First-principles data

Task: estimate the kinetic Monte Carlo on r2SCAN (VASP) result for oxygen on a monolayer of Pd on Pt(111), after 1 L of O2 at 450 K.
Answer: O adatom coverage 0.03 ML

Q: What does HSE06 (CP2K, on a learned potential's structure) give for O diffusion through the O-Si⁴⁺-O unit at site 1 in a-SiO<sub>2</sub> model B (∠Si-O-Si = 117° and 130°)?
A: The energy difference for the hop (final minus initial) is -0.07 eV.

Q: What does MP2 (PySCF, basis: jun-cc-pV(Q+d)Z) give for the insertion of GeH2 into H3Si-SiH3?
A: The E(products) − E(reactants) is -194.94 kJ mol⁻¹.

Q: What does r2SCAN give for Cu Σ3(111) GB + V_Cu (loose site) + S_Cu (tight site) in a 4× cell?
A: The GB excess volume is 0.954 Å and the RA product is 0.755 fΩ m².